{"compound": "K4Mg4As2BiSb", "space_group": "I4mm", "method": "optB86b-vdW", "remark": "doubtful: it includes the strain energy of another functional's geometry", "energy of mixing from K2Mg2AsBi and K2Mg2AsSb in the P4mm structure [meV/atom]": 0.482}
{"compound": "Co2Zr3Si4", "space_group": "C2/m", "method": "r²SCAN+rVV10", "formation energy [eV/atom]": -0.82}
{"compound": "YNi4Ga6", "space_group": "P-6m2", "system": "neutral Ni vacancy (9-fold site), cell size N_atoms = 33", "method": "DFT (PBEsol)", "density of states within about 0.4 eV of the Fermi level [states/eV per atom]": 0.383}
{"compound": "Y8Ge3PS4", "space_group": "R-3m", "system": "neutral P interstitial, 32-atom cell", "method": "r²SCAN+SOC", "density of states within about 0.4 eV of the Fermi level [states/eV per atom]": 0.228}
{"compound": "zinc-blende BePo", "space_group": "F-43m", "method": "PET-MAD-S 1.6 (machine-learned potential)", "volume [Å³/atom]": 25.0}
{"compound": "Cs2IrCl4Br2(100) slab", "space_group": "I4/mmm", "system": "11.1 Å thin film", "method": "r2SCAN meta-GGA", "work function [eV]": 6.25}
{"compound": "MgYAl", "space_group": "P31m", "system": "Ge incorporated on the Al sublattice (next to 3 Mg and 6 Y), substitution level 1/9", "method": "SCAN+rVV10", "density of states within about 0.4 eV of the Fermi level [states/eV per atom]": 0.390}
{"compound": "CaCu2Zn3", "space_group": "P6/mmm", "system": "Ta incorporated on the Ca sublattice, substitution level 1/6", "method": "HSEsol", "density of states within about 0.4 eV of the Fermi level [states/eV per atom]": 0.346}
{"compound": "MnCo2Al", "space_group": "Fm-3m", "method": "r²SCAN-L", "density of states within about 0.4 eV of the Fermi level [states/eV per atom]": 0.689, "spin polarisation near the Fermi level [%]": 53.07, "largest spin moment on one atom [μB]": 2.736}
{"compound": "MgSnIn4Se8", "space_group": "R3m", "method": "optPBE-vdW", "density of states within about 0.4 eV of the Fermi level [states/eV per atom]": 0.220}
{"compound": "rock salt NbC", "system": "Na incorporated on the Nb sublattice, substitution level 1/16", "method": "r²SCAN+SOC", "density of states within about 0.4 eV of the Fermi level [states/eV per atom]": 0.346}
{"compound": "YbAl2Ge2", "system": "(0001) surface slab, ~14 Å thick, outermost Al replaced by Ga", "method": "DFT (PBEsol)", "remark": "doubtful", "density of states within about 0.2 eV of the Fermi level [states/eV per atom]": 1.442}
{"compound": "Fe3Co", "space_group": "P4/nmm", "system": "neutral Fe vacancy (site 2 of 3), 32-atom cell, Co-rich", "method": "MACE-MPA-0 (machine-learned potential)", "formation energy [eV]": 2.09}
{"compound": "NaLi2Nb3Rh3In3", "space_group": "Imm2", "method": "HSE06 hybrid DFT", "remark": "doubtful", "hole mass (harmonic mean over directions) [m_e]": 0.347}
{"compound": "Zr3VN", "space_group": "C2/m", "method": "DFT (PBEsol)", "density of states within about 0.4 eV of the Fermi level [states/eV per atom]": 0.895}
{"compound": "Ag2Zn2AlGaTe6", "space_group": "P1", "method": "HSE06 hybrid DFT", "lattice constant a [Å]": 4.361, "lattice constant b [Å]": 6.325, "lattice constant c [Å]": 7.625, "density [g/cm³]": 5.524, "mean distance to the nearest neighbour [Å]": 2.645, "mean distance from Ga to its 4 nearest neighbours [Å]": 2.654}
{"compound": "ordered In0.2Al0.8As0.6Sb0.4(010) slab", "space_group": "Imm2", "system": "8.4 Å thin film", "method": "SCAN", "electron affinity [eV]": 4.11}
{"compound": "Sn3Se4", "space_group": "R-3m", "system": "freestanding sheet, thickness 1 layer", "method": "r²SCAN+rVV10", "mean distance to the nearest neighbour [Å]": 2.800, "height between the outermost atoms [Å]": 10.23, "lattice constant a [Å]": 4.020}
{"compound": "TaNi2Al5", "space_group": "I4/mmm", "method": "HSE06 hybrid DFT", "remark": "doubtful: it includes the strain energy of another functional's geometry", "formation energy [eV/atom]": -0.54}
{"compound": "KBiTe2", "space_group": "R-3m", "system": "(11-20) surface, 6.8 Å film", "method": "TM", "electron affinity [eV]": 3.47}
{"compound": "Mn2CoO6", "space_group": "C2/m", "method": "HSE06+D3(BJ)", "remark": "not the ground state", "net magnetic moment [μB/atom]": 0.78}
{"compound": "Ba2ScIrO6", "space_group": "Fm-3m", "method": "BEEF-vdW", "density of states within about 0.4 eV of the Fermi level [states/eV per atom]": 0.368, "spin polarisation near the Fermi level [%]": -43.21, "largest spin moment on one atom [μB]": 1.082}
{"compound": "Ba2Zn", "system": "(110) surface slab, ~12 Å thick, outermost Ba replaced by Ca", "method": "r2SCAN meta-GGA", "density of states within about 0.2 eV of the Fermi level [states/eV per atom]": 0.937}
{"compound": "Pt5Cu2Ga(100) slab", "space_group": "Pbam", "system": "5.4 Å thin film", "method": "r2SCAN meta-GGA", "calculated band gap [eV]": 0.00}